Calculated properties

compound, system, functional, remark, net Ru growth per cycle at 100 °C [atoms/nm²], net Ru growth per cycle at 200 °C [atoms/nm²]
Ru grown on Ru(0001) by thermal ALD from alternating Ru(C6H6)(chd) and O3 pulses, "doses: 10 Pa for 2 s then 100 Pa for 10 s, with 5 s purges, chd: 1,3-cyclohexadiene", a mean-field microkinetic model on optB88-vdW//rev-vdW-DF2 (worse than guessing on published processes), "this model missed its lab check; depends on steps whose barriers are unknown; the model has no sink for the precursor's carbon, so any that stays limits growth; no growth of Ru, with solid RuO2 favoured; that may be false, as this functional puts deposition too far uphill", 0.00, 0.00